DFT results

B1 aluminum nitride, (100) face
functional: r²SCAN+rVV10
ionization energy: 4.9 eV
expt.: AlN (P63mc): ionisation energy = 9.5 eV (air-exposed epitaxial film, unchanged after sputter and anneal, synchrotron ARUPS)

AcAlN2 [No. 152], (01-12) face
functional: r²SCAN+rVV10
ionization energy: 3.6 eV

HfSnS3 [No. 62], (001) face
functional: r²SCAN+rVV10
ionization energy: 5.7 eV

calcium magnesium nitride (CaMg2N2) [No. 164], (0001) face
functional: r2SCAN
ionization energy: 3.2 eV

ScAlCO [P63mc], (10-10) surface
functional: r2SCAN
ionization energy: 4.2 eV

ScAl3SiC4 [No. 156], (11-20) face
functional: r2SCAN
ionization energy: 4.6 eV

ZnO [F-43m], (110) surface
functional: r²SCAN+rVV10
ionization energy: 6.1 eV
expt.: ZnO (P63mc): ionisation energy = 7.82 eV (photothreshold)

BaHfN2 [No. 129], (001) face
functional: r²SCAN+rVV10
ionization energy: 2.2 eV